First-principles data

[DFT (LDA)] Zn3PbSe4 (space group Pm-3m, cubic) (remark: doubtful: the cell and its end members may not have kept one structure): PbSe–ZnSe mixing energy (Fm-3m endmembers as reference) = 109.2 meV/atom
[DFT (r2SCAN)] ZnPb3Se4 (space group Pm-3m) (remark: doubtful: the cell and its end members may not have kept one structure): PbSe–ZnSe mixing energy (Fm-3m endmembers as reference) = 122.1 meV/atom